First-principles data

At the r2SCAN's bands with HSE06's correction to the gap (with spin-orbit coupling) level, CuBSe2 in P-4m2 (temperature: 300, carriers: holes, doping: 19) shows a computed electronic band gap E_g with SOC included of 1.27 eV. At the DFT-r2SCAN level, pyrochlore lutetium stannate shows a formation energy of -2.8 eV per atom. According to r2SCAN, from the Fermi surface, tetragonal La-Ni-Sn compound LaNi2Sn2 in No. 129 has a mean intraband plasma frequency of 4.31 eV. According to r2SCAN+rVV10, harmonic, SrIrH7 in P212121 has a softest optical mode frequency at the Γ point (r2SCAN, negative for an unstable mode) of 10 1/cm, a r2SCAN frequency of the highest-lying Γ phonon before the LO-TO correction of 2236 1/cm, a min. cell-doubling phonon freq. (r2SCAN, imaginary as negative) of 36 1/cm, a r2SCAN most negative phonon frequency (0 if no imaginary modes) of 0 1/cm, a highest phonon frequency calculated with r2SCAN of 2236 1/cm and an average phonon frequency ⟨ω⟩ calculated with r2SCAN of 919 1/cm. At the DFT-HSE06 level, monoclinic AuSiAs in No. 9 shows a computed minimum direct band gap of 0.80 eV. At the the Bethe-Salpeter equation (on r2SCAN's bands) level, trigonal GaNH2 in No. 164 shows a BSE binding energy of the lowest singlet exciton of 0.379 eV, an energy offset ΔE of the lowest optically bright exciton from the lowest singlet state of 0.000 meV and a total oscillator strength f_tot of the first bright exciton of 1.98 per nm³. According to r2SCAN, of the electrons alone, at long wavelengths, monoclinic Pb(BF4)F in No. 8 has a RI of 1.561 and a birefringence Δn of 0.150. At the Boltzmann equation in PET-OMat, on a structure that the potential relaxed and DFT didn't level, orthorhombic cesium silver germanide Cs3AgGe4 in No. 59 (temperature: 300) shows an average phonon thermal conductivity at 300 K from Boltzmann transport with an ML potential of 0.32 W/mK, a largest principal value of the lattice thermal conductivity tensor at 300 K (machine learning interatomic potential, phonon BTE) of 0.53 W/mK, a κ_L along the lowest-κ direction at 300 K (MLIP, BTE) of 0.20 W/mK, a ratio of maximum to minimum directional lattice thermal conductivity at 300 K from the Boltzmann transport equation with a machine learning interatomic potential of 2.66, an average lattice thermal conductivity without isotope scattering at 300 K from the Boltzmann transport equation with a machine-learned interatomic potential of 0.32 W/mK and a mean ratio of phonon linewidth to phonon frequency at 300 K from the Boltzmann equation with MLIP force constants of 7.9 %.